DFT results

Fe6GaGe in P4/mmm ((001) plane strained biaxially by +3%, remaining dimensions unchanged) was studied in rSCAN, where its net moment equals 1.9 μB per atom.

CrV3C2N2 in P-6m2 was studied in r²SCAN, where its net moment equals 0.4 μB per atom.

Within rev-vdW-DF2, VSe2 in P-3m1 (collinear AFM, moments changing sign from one (10-10) plane to the next) (remark: doubtful) is found to have a net moment of 0.0 μB per atom.

Within HSE12, LaMnSiN in P4/nmm (FM spin arrangement) is found to have a net moment of 0.8 μB per atom.

Within PBEsol, CaCu3O4 in Cmmm (-1.5% [010] uniaxial strain, lateral dimensions fixed) is found to have a net moment of 0.0 μB per atom.

Within LDA, Y6RuO12 in R-3 is found to have a net moment of 0.1 μB per atom.

Within r²SCAN, Rh2Co7Ni in P3m1 (at 20 GPa) is found to have a net moment of 1.4 μB per atom.

Eu2AgAuAs2 in P-6m2 was studied in N12, where its net moment equals 2.3 μB per atom.

MnBSbO in Pmc21 was studied in r²SCAN, where its net moment equals 0.0 μB per atom.

Within r²SCAN, MoBr3 in Pm-3m (remark: not the ground state; doubtful: the run may have ended in a false, metastable or unconverged electronic or spin state) is found to have a net moment of 0.0 μB per atom.

Ni3In in P63/mmc (at 16 GPa) was studied in r²SCAN+rVV10, where its net moment equals 0.2 μB per atom.

Within rVV10, C26H12Br4FeO2S12 in C2/c (under biaxial strain of +2% in the (001) plane) is found to have a net moment of 0.1 μB per atom.

Within MS-PBEl, TiTa2MoO6 in R3 is found to have a net moment of 0.2 μB per atom.

SrMnO3 in R-3c (collinear AFM, moments changing sign from one (0001) plane to the next) was studied in HSE06, where its net moment equals 0.0 μB per atom.

Within HSE06, Pt2FeCo in Imm2 is found to have a net moment of 1.6 μB per atom.

Mo2Mn in I4/mmm was studied in r²SCAN (remark: not the ground state), where its net moment equals 0.7 μB per atom.

Within PBEsol, SrNi2O3 in Cmmm (remark: doubtful) is found to have a net moment of 0.1 μB per atom.

Within PBEsol, TiCoNi2Ge2 in P4mm (constrained to the TiPdNi2Ge2 lattice) (remark: doubtful: two programs disagree under PBEsol) is found to have a net moment of 0.4 μB per atom.

Co3Pt in I4/mmm (uniaxially strained by -1.5% along [001]) was studied in r²SCAN, where its net moment equals 1.5 μB per atom.

Within HSE06, CoNiPt2 in P-6m2 (constrained to the CoNiCu2 lattice) is found to have a net moment of 0.8 μB per atom.

FeGe2SeTe2 in Immm was studied in optB88-vdW (remark: not the ground state), where its net moment equals 0.6 μB per atom.

Within PBEsol, Ba2RuFeS6 in Fm-3m is found to have a net moment of 0.5 μB per atom.

Zn2CrS4 in I-42m was studied in LDA, where its net moment equals 0.3 μB per atom.

Within HSEsol, Pb2RuTaO6 in P4/mmm (pressurized to 5 GPa) is found to have a net moment of 0.1 μB per atom.